Simulation summary

At the r2SCAN meta-GGA level, ZnGaIrCa (R3m, no. 160) shows a room-temperature resistivity of 29.9 μΩ cm.